compound	space group	functional	strongest infrared line [cm-1]	strongest infrared line's intensity [km/mol]	total infrared intensity [km/mol]	highest polar longitudinal frequency [cm-1]	observed
In7IrVO8	F-43m, No. 216	r2SCAN+U and HSE06	381	6317	14561	639	-
CsNdHgSe3	Cmcm	r2SCAN+rVV10 and r2SCAN	114	427	1061	196	-
KI	Pm-3m	r2SCAN+rVV10 and r2SCAN	85	144	144	132	KI (cubic, Fm-3m): zone-centre LO phonon = 139 cm⁻¹
BiMg2ZrO6	R3, No. 146	r2SCAN and HSE06	406	1760	10036	670	-